{"compound": "trigonal Zn2MgSeTe2", "space_group": "P3m1, #156", "method": "r2SCAN", "electron band mass [mₑ]": 0.14}
{"compound": "trigonal VTi3C2As2", "space_group": "P3m1, #156", "method": "PBEsol", "formation energy per atom [eV/atom]": -0.91}
{"compound": "rhombohedral strontium lanthanum tantalum oxide Sr2LaTaO6", "space_group": "R-3, #148", "method": "HSE06", "remark": "without LO-TO splitting", "maximum zone-center phonon frequency (no LO-TO splitting) [cm^-1]": 787}
{"compound": "monoclinic Cd6SSe2Te3", "space_group": "Pm, #6", "method": "PBEsol", "Debye characteristic temperature from elastic data [K]": 173.7, "hole effective mass (harmonic mean over directions) [mₑ]": 0.126}
{"compound": "trigonal strontium calcium oxide Sr2CaO3", "space_group": "P-3m1, #164", "method": "PBEsol", "lowest zone-centre optic mode frequency (negative when imaginary) [cm^-1]": 99.20, "ε_∞ (isotropic average)": 3.895, "average lattice thermal conductivity at room temperature [W/(m·K)]": 7.049, "lattice thermal conductivity perpendicular to the c axis at room temperature [W/(m·K)]": 7.076, "c-axis lattice thermal conductivity at room temperature [W/(m·K)]": 6.996, "directionally averaged lattice thermal conductivity at room temperature without isotope scattering [W/(m·K)]": 7.073}
{"compound": "trigonal Ti3ZrN2S2", "space_group": "P3m1, #156", "method": "HSE12s", "density of electronic states g(E) within roughly 0.2 eV on either side of the Fermi level [states/eV per atom]": 0.346}
{"compound": "tetragonal Ba-Sr-Ca-Cu compound BaSrCa2Cu", "space_group": "P4/mmm, #123", "method": "HSE06", "density of electronic states g(E) within roughly 0.2 eV on either side of the Fermi level [states/eV per atom]": 0.780}
{"compound": "rhombohedral Zn2Hg3SeTe4", "space_group": "R3m, #160", "method": "r2SCAN", "remark": "without LO-TO splitting", "maximum zone-center phonon frequency (no LO-TO splitting) [cm^-1]": 187}
{"compound": "cubic Rh-Pd-Cu-Al compound RhPdCuAl", "space_group": "F-43m, #216", "method": "PET-MAD-S 1.6 (machine-learned potential)", "cell volume per atom [Å^3/atom]": 13.2}
{"compound": "SnGeSi4", "space_group": "P3m1", "system": "at 2 GPa", "method": "PBEsol", "cell volume per atom [Å^3/atom]": 22.1}
{"compound": "FeCo2PtN", "space_group": "P4/mmm", "method": "rVV10", "total magnetic moment per atom [Bohr magnetons per atom]": 1.22}
{"compound": "triclinic AlGaCu2Se3S", "space_group": "P1, #1", "method": "PBEsol", "K_0 [GPa]": 76}
{"compound": "rhombohedral Zr-Co-Zn compound Zr3Co4Zn", "space_group": "R-3m, #166", "method": "MACE-MPA-0 (machine-learned potential)", "formation energy per atom [eV/atom]": -0.29}
{"compound": "rhombohedral In5N2As3", "space_group": "R3m, #160", "system": "at 3 gigapascals", "method": "WC", "density of electronic states g(E) within roughly 0.2 eV on either side of the Fermi level [states/eV per atom]": 0.097}
{"compound": "orthorhombic Mo-Au compound MoAu", "space_group": "Pmmn, #59", "method": "r2SCAN", "cell volume per atom [Å^3/atom]": 16.6}
{"compound": "chalcopyrite SnZnN2", "method": "LAK", "cell volume per atom [Å^3/atom]": 14.0}